DFT results

Formula & Case & Theory & Remark & Rh-C separation at the saddle point for the dissociating bond [Å] & Imaginary frequency of the transition state (magnitude, rigid slab) [cm^-1] & Q_ads^TS (Bader, net) [e] & ZPE correction to the forward barrier [eV] \\
\hline
reaction Rh(cyclo[CCH2CH2CHCHCH2CH2CH])(acac)* → Rh(acac)* + cyclo[CCH2CH2CHCHCH2CH2CH]* on Rh(211) & acac: acetylacetonate & rev-vdW-DF2 & the barrier may be far too high, as the path may not begin at the reactant's lowest pose; DFT didn't follow the whole path & 2.50 & 145 & -0.48 & 0.04 \\